DFT results

Crystal	Space group	Theory	Phonon cutoff frequency [cm^-1]	Highest longitudinal-optic mode frequency at the Brillouin zone centre [cm^-1]	Mean phonon frequency [cm^-1]	Debye temperature from the mean phonon frequency [K]	Widest gap in the phonon density of states [cm^-1]	ZPE [meV per atom]
BaGaAlO4	C2, No. 5	DFT (r2SCAN)	902	893	371	712	42	69.1
KZr2(PO4)3	R-3c, No. 167	DFT (r2SCAN)	1227	1227	471	904	352	87.6